Computed values

According to DFT (r2SCAN), the (20-1) surface plane of monoclinic Bi2O2(SO4) (space group C2/c) has a γ_surf of 0.48 J/m².
According to HSEsol, orthorhombic Hg2AlBr5 (space group C2221) has a calculated Eg of 3.65 eV.
According to DFT (r2SCAN), hexagonal MnV2Se3 (space group P63/mcm) has a volume of 18.9 Å3/atom.
At the DFT (r2SCAN) level, orthorhombic K2GeAs2 (space group Ibam) shows a magnetization M of 0.00 μ_B/atom.